First-principles data

According to WC, Sn2Ge2Te5Se3 [P1] (remark: doubtful: it includes the strain energy of another functional's geometry) has an energy relative to the composition-weighted average of SnGeSe$_{4}$ and SnGeTe$_{4}$ in their P$\bar{4}$2c forms of -18.71 meV per atom.